Computed values

Formula  Space group  Method  Remark  Net moment [μB/atom]
IrTlS₂  R3̄m  r2SCAN  -  0.00
SnNiLaSr  Pnma  r2SCAN  the magnetic order is undecided  0.10
Zn₂Cu₆Os₉NiH₂  P3m1  r2SCAN  -  0.00
Cs₁₂Ag₅CuGeTa₅Te₅S₁₉  P1  r2SCAN+rVV10  -  0.00